Simulation summary

When the (0001) surface of Pd3AuSb8 (R-3) (11.3 Å film) is calculated with HSE06, the computed band gap is 0.0 eV.
We ran r²SCAN+D3(BJ) on the (110) surface plane of AgAlO₂ (silver aluminate) (I-42d) (5.2 Å thick) and found that its ionization potential is 5.8 eV.
We ran PBEsol on Cs2AgCl7 (I4/mmm) and found that its bulk modulus is 15 GPa.
When iridium on the rhodium site (site 1 of 5) in Rh₁₂CoNi₃ (P4/mmm) (x_Ir = 8.33%) is calculated with PBEsol (remark: doubtful), the net spin moment of the cell is 7.555 μB.
We ran rVV10 on a 2D sheet of GdTe₃ (gadolinium tritelluride) (Cmcm) (number of layers: 1) and found that its work function is 5.1 eV.
When Zr₂Rh₂Ag (P4/mbm) is calculated with r2SCAN, the volume is 18 Å³ per atom.
We ran mTASK on Al₂Si₂P₃Br₃ (P31m) and found that its hole mass (harmonic mean over directions) is 1.548 m_e.
We ran HISS on the (110) surface of Fe2CoAl (F-43m) (4.0 Å film) and found that its computed band gap is 0.0 eV.
We ran LDA on a neutral vacancy on the germanium sublattice (site 1 of 4) in SnGe₄S₂Se₃ (R3m) (40 atoms per supercell, pure elements as reference) and found that its formation energy is 0.4 eV.
When CaAg₂SiSe₄ (I222) is calculated with r2SCAN, the formation energy is -0.8 eV per atom.
We ran r2SCAN on the (010) surface of Ba2Si (Pnma) (5.3 Å film) (remark: doubtful) and found that its work function is 2.0 eV.
When the Rb₂H₂Te(010) surface (C2/c) (11.8 Å thick) is calculated with r2SCAN, the electron affinity is 0.8 eV.